Computed values

Calculations on Pu2BrCl4 (R-3m, #166) with r2SCAN+U yield a m(Pu) of 5.20 Bohr magnetons and a m(Br) of -0.03 Bohr magnetons.
With r2SCAN+rVV10, we obtain for the cesium scandium zirconium telluride Cs3Sc2ZrTe6 (C2/m, #12) a m(Sc) of 0.04 Bohr magnetons and a m(Zr) of 0.17 Bohr magnetons.
Calculations on Ta2CoRu5B2 (P4/mbm) with r2SCAN yield a m(Co) of 2.36 Bohr magnetons.
With r2SCAN+U, we obtain for the copper chromium oxide Cu2CrO4 (Fd-3m, #227) a m(Cu) of 0.58 Bohr magnetons, a m(Cr) of -1.50 Bohr magnetons and a m(O) of 0.19 Bohr magnetons.
With r2SCAN, we obtain for CuMnZrS4 (Imma) a m(Cu) of -0.09 Bohr magnetons, a m(Mn) of 3.87 Bohr magnetons and a m(Zr) of 0.04 Bohr magnetons.
With r2SCAN+rVV10, we obtain for CsVPS5 (P-1, #2) a m(V) of 1.05 Bohr magnetons.
Calculations on the uranium tin chloride USnCl6 (P-31c, #163) with r2SCAN+U yield a m(U) of 1.90 Bohr magnetons.
With r2SCAN+U, we obtain for the barium neptunium oxide Ba6NpO8 (Fm-3m, #225) a m(Np) of 2.64 Bohr magnetons.
With r2SCAN, we obtain for NaMnTeO6 (P-31c, #163) a m(Mn) of 1.98 Bohr magnetons.
With r2SCAN, we obtain for Ni3Rh (C2/m) a m(Rh) of 0.79 Bohr magnetons.
Calculations on the barium nickel nitride Ba2Ni3N2 (Aea2, #41) with r2SCAN yield a m(N) of 0.10 Bohr magnetons.
With r2SCAN+U+rVV10, we obtain for the francium sodium vanadium chloride Fr2NaVCl6 (Fm-3m, #225) a m(V) of 1.76 Bohr magnetons.
Calculations on BaAgAl2 intermetallic (R-3m, #166) with r2SCAN yield a m(Ba) of 0.12 Bohr magnetons and a m(Al) of 0.06 Bohr magnetons.
With r2SCAN, we obtain for CrAu8 intermetallic (I4/mmm, #139) a m(Cr) of 3.85 Bohr magnetons.
Calculations on MnPd4Cu4 intermetallic (I4/mmm, #139) with r2SCAN yield a m(Mn) of 3.97 Bohr magnetons, a m(Pd) of 0.10 Bohr magnetons and a m(Cu) of 0.04 Bohr magnetons.
Calculations on Y3Ni8Ir (R-3m) with r2SCAN yield a m(Ir) of 0.07 Bohr magnetons.